| Formula | Symmetry | Case | Theory | Result | experiment |
|---|---|---|---|---|---|
| BeMgS2 | I-42d | - | r²SCANh | calculated VBM–CBM gap 4.23 eV | - |
| HgBrF2 | P21/c | - | r2SCAN | net magnetic moment μ 0.00 μ_B/atom | - |
| Li4O3 | C2/m | - | r2SCAN | mean atomic volume 8.4 A^3/atom | - |
| IrMg3O6 | R3 | - | r2SCAN | mass per unit volume 5.74 g/cm³; cohesive energy of the solid 5.00 eV per atom | - |
| AlO4P | Imma | (011) face | r2SCAN | surface energy σ 0.46 J m-2 | - |
| C5TaW4 | Amm2 | - | r2SCAN | mean atomic volume 10.6 A^3/atom | - |
| ordered Zr2.5Ti0.5N | Pmma | no spin | r2SCAN | mass per unit volume 6.35 g/cm³; cohesive energy of the solid 6.39 eV per atom; Fermi-level density of states 0.502 per eV per atom | - |
| P5Pd3Ru | C2/c | no spin | r²SCAN+rVV10 | ΔEf -0.41 eV per atom | - |
| MAX-phase CCr2Ge | - | - | PBEsol | mass per unit volume 7.22 g/cm³; decomposition energy (negative if stable) -4 meV/atom; Fermi-level density of states 0.75 per eV per atom | density 6.88 g/cm³ (theoretical density from lattice parameters) |
| CrTeTi6 | Pm-3 | double counting: fixed, bands: pbesol, kelvin: 600 | PBEsol+DMFT at 600 K with a fixed double counting | magnetic-ion PDOS normalized to the total DOS at the poorer DMFT gap edge (0 when the gap is absent or determined by a wide band) 0.00 % | - |
| As4Ca3Ga3 | C2/m | - | r2SCAN | ΔEf -0.87 eV per atom | - |
| Nb2SbTi3 | P-1 | - | r2SCAN | ΔEf -0.29 eV per atom | - |